Mo3CoNi2Si3 [Imm2], (100) surface, 7.4 Å film / DFT-r2SCAN / electron work function: 4.81 eV
Sc<sub>2</sub>RuIr [Fm-3m], (110) surface plane, t<sub>film</sub> = 4.5 Å / DFT-PBEsol / electron work function: 4.20 eV
BaSr<sub>8</sub>Ca<sub>4</sub> [I4/m], (100) surface plane, t<sub>film</sub> = 22.1 Å / optB88-vdW / electron work function: 2.57 eV
CrPd<sub>4</sub> [I4/m], (001) surface plane, t<sub>film</sub> = 5.8 Å / MS1 (remark: not the ground state) / electron work function: 4.72 eV
Zr<sub>3</sub>TiAs<sub>4</sub> [P3m1], (11-20) surface plane, t<sub>film</sub> = 7.5 Å / DFT (LDA) / electron work function: 4.36 eV
Cs<sub>2</sub>BiF<sub>6</sub> [P-3m1], (10-10) surface plane, t<sub>film</sub> = 16.8 Å / DFT-r2SCAN / electron work function: 5.09 eV
SrMgPd<sub>2</sub> [R-3m], (11-20) surface plane, t<sub>film</sub> = 13.5 Å / DFT (LDA) / electron work function: 3.28 eV
BaIr2Sn2, (010) film, about 12 Å thick (on the ordered crystal's own axes), with Ge for the outermost Sn / SOGGA / electron work function: 3.75 eV
LaNi<sub>2</sub>SnP [P4/nmm], (100) surface plane, t<sub>film</sub> = 4.3 Å / vdW-DF-cx / electron work function: 3.68 eV
Pt<sub>4</sub>Pd<sub>4</sub>Bi [I4/mmm], (100) surface plane, t<sub>film</sub> = 16.9 Å / r²SCAN+SOC / electron work function: 4.78 eV
InSb, (110) film, about 8 Å thick, with P for the outermost Sb / DFT-PBEsol / electron work function: 4.79 eV
FePdNi<sub>3</sub> [P-1], (001) surface plane, t<sub>film</sub> = 10.7 Å / DFT-r2SCAN / electron work function: 4.27 eV
RuAl<sub>2</sub> [Fddd], (100) surface plane, t<sub>film</sub> = 10.6 Å / HSE12 / electron work function: 4.61 eV
ZrTiSi, (001)-oriented slab, slab thickness of about 7 Å, surface indexed in the ordered cell / DFT (LDA) / electron work function: 3.50 eV
ScIrGa<sub>2</sub>, (110)-oriented slab, thickness ≈ 8 Å, indices referred to the ordered cell, Mg substituted for the outermost Sc / DFT-r2SCAN / electron work function: 3.82 eV
BaAu<sub>3</sub>Ge [I4mm], (100) surface plane, t<sub>film</sub> = 9.5 Å / DFT-r2SCAN / electron work function: 3.63 eV